TiCoRhGe (F-43m)
functional: r2SCAN
Re(ε) at 633 nm: 28
imaginary part of the dielectric function at 633 nm: 16

monoclinic Sc₂Mo₄Zn₃C₃ (C2/c)
functional: r2SCAN
computed bandgap: 0.00 eV

tetragonal Zn₅In₂Te₈ (I4̄m2)
functional: HSE06
computed bandgap: 1.48 eV

Ca16Mg12Al (Cm)
functional: r2SCAN
Drude plasma frequency: 1.96 eV
root-mean-square Fermi velocity: 2.44 ×10⁵ m/s
resistivity–mean free path product (ρλ): 34.2 ×10⁻¹⁶ Ω m²
smallest principal plasma frequency: 1.84 eV
largest principal plasma frequency: 2.03 eV
ρ × λ (best axis): 32.0 ×10⁻¹⁶ Ω m²

monoclinic AgPS₃ (C2/m)
functional: r2SCAN + SOC
VB spin splitting: 0.00 meV
spin-splitting coefficient α_VB: 0.00 eV Å
conduction band spin-splitting energy: 0.00 meV
coefficient α of the linear-in-k spin splitting in the conduction band: 0.00 eV Å

hexagonal MoRuP₂ (P6₃/mmc)
functional: r2SCAN
orbital-resolved DOS at E_F for Mo 4d (eV⁻¹ per Mo atom): 0.25
orbital-resolved DOS at E_F for Ru 4d (eV⁻¹ per Ru atom): 0.97
orbital-resolved DOS at E_F for P 3p (eV⁻¹ per P atom): 0.13

tetragonal Co₃PdAl₄ (P4/mmm)
functional: r2SCAN
CIE L*: 72
CIELAB a*: 0.00
yellowness (b*): 8
CIELAB chroma: 8

monoclinic LiCuP₄O₁₂ (Cc)
functional: r2SCAN
V/N: 12.5 A^3/atom

Zr2MnFe (Fm-3m)
functional: r2SCAN
magnetization: 0.62 T
DOS spin polarization at E_F: -34 %

tetragonal NbOCl₃ (P4₂/mnm)
functional: r2SCAN+rVV10 shifted to the HSE06 gap
refractive index in the long-wavelength limit: 2.14
electronic contribution to the dielectric constant: 4.59
refractive index at 589 nm: 2.26
long-wavelength refractive-index anisotropy: 0.029
Δn at 589 nm: 0.042
V_d: 13

ScPSe2S2 (P-1)
functional: r2SCAN+rVV10
m_dh*: 2.8 mₑ
VB effective density of states at 300 K: 1.2e+20 cm^-3
splitting of the top two valence bands: 0.23 eV

cubic RhPTe (P2₁3)
functional: r2SCAN
hull distance: 27 meV atom⁻¹
E_coh: 4.28 eV per atom
density ρ: 7.79 g/cm3
formation energy with SOC: -0.576 eV per atom